DFT results

| Formula | Case | Theory | Remark | Switched charge density along c divided by two (P_s) [μC cm⁻²] | out-of-plane spontaneous polarisation [μC cm⁻²] |
|---|---|---|---|---|---|
| polar Pca2₁ orthorhombic ZrO2 | (101)-oriented film under 0% epitaxial (biaxial) strain, coherent switching in which polar and spacer layers interchange | r2SCAN+rVV10 | not checked against measurements | 53.8 | 38.7 |